[HSE06 on r2SCAN geometries] amorphous InGaZnO4 quenched at 270 K/ps, In atom (bonded to 5 O; 3.99 Å from the defect) at an O vacancy (charge 0; the missing O was bonded to 2 In and 1 Zn; nearest metals Zn at 1.7 Å, In at 1.8 Å, In at 2.3 Å, Ga at 3.2 Å and Ga at 3.2 Å) (remark: such values missed their lab check, which had only other elements; a learned potential made the glass): nuclear quadrupole interaction constant C_Q(¹¹⁵In) = 215 MHz
[r²SCAN] additional F atom in a-WN, not ZPE-corrected, mean across cells (remark: not checked against measurements; a cell of the glass isn't fully settled; a learned potential made the glass): solution energy E_s per dissolved atom at the energetically preferred site, from F2 gas = -2.82 eV